crystal	space group	method	remark	result
InGaSn₅ intermetallic	P4/mmm	DFT (r2SCAN)	elastically unstable	elastic constant C11 49.6 GPa; elastic constant C12 52.7 GPa; elastic constant C13 44.9 GPa; elastic constant C33 59.6 GPa; elastic constant C44 3.2 GPa; elastic constant C66 12.4 GPa
Ti₂Ni₃Pt₄ intermetallic	C2/m	DFT (r2SCAN)	-	modulus of rigidity (G) 93.1 GPa; Young's modulus 246 GPa; Poisson ratio 0.32; density 14.2 g cm⁻³; B 230 GPa; universal elastic anisotropy index 0.73
BiSiTe₃	R3̄	r²SCAN+rVV10	-	bulk modulus 24 GPa
K₂SrCu₂Cl₆ (potassium strontium copper chloride)	C2/m	r²SCAN+rVV10	-	Sr quadrupolar coupling magnitude 23.7 MHz; highest Sr NQR frequency 3.92 MHz; EFG Vzz (Cu) 11.6 ×10²¹ V/m²; Cu quadrupolar asymmetry parameter ηQ 0.07; Cu quadrupolar coupling magnitude 61.5 MHz; highest Cu NQR frequency 30.8 MHz
Mn2CrTaO6	R3	r²SCAN+U	-	number of 2p electrons per oxygen atom in filled states 5.1; occupied O 2p band centre relative to the VBM -3.64 eV
CeFe₂Al₁₀ intermetallic	Cmcm	DFT (r2SCAN)	-	Ce-5d N(EF) per eV per Ce atom 0.24; Ce-4f N(EF) per eV per Ce atom 1.25; Fe-3d N(EF) per eV per Fe atom 0.34; Al-3p N(EF) per eV per Al atom 0.076
Y8GeSe3S4	R-3m	DFT (r2SCAN)	-	average volume of yttrium atoms by Bader partitioning 15.7 Å^3; average volume of germanium atoms by Bader partitioning 32.9 Å^3; average volume of selenium atoms by Bader partitioning 31.3 Å^3; average volume of sulfur atoms by Bader partitioning 27.8 Å^3
C₂₀H₁₄O₂	P1̄	r²SCAN+rVV10	-	E(VB) − E(VB−1) 0.00 eV
Ca3F7	C2/m	DFT (r2SCAN)	-	elastic constant C11 134 GPa; elastic constant C12 74.8 GPa; elastic constant C13 35.5 GPa; elastic constant C22 139 GPa; elastic constant C23 56.2 GPa; elastic constant C33 73.8 GPa
CaSiP₂	I4̄2d	DFT (r2SCAN)	-	minimum Si–P interatomic distance 2.24 Å; minimum Ca–P interatomic distance 2.90 Å
NaBiMnCl6	P-31c	r²SCAN+U+rVV10	-	elastic constant C11 47.3 GPa; elastic constant C12 24.5 GPa; elastic constant C13 17.0 GPa; elastic constant C33 29.6 GPa; elastic constant C44 11.4 GPa; elastic constant C15 1.1 GPa
Rb₂Ni₃RhF₁₂ (rubidium nickel rhodium fluoride)	R3̄m	r²SCAN+U	-	average volume of rubidium atoms by Bader partitioning 29.4 Å^3; average volume of nickel atoms by Bader partitioning 8.3 Å^3; average volume of rhodium atoms by Bader partitioning 11.3 Å^3; average volume of fluorine atoms by Bader partitioning 14.2 Å^3